First-principles data

Within HISS, the (010) facet of orthorhombic S₃Sc₂ in Fddd, No. 70 (5.1 Å film) is found to have an EA of 3.48 eV.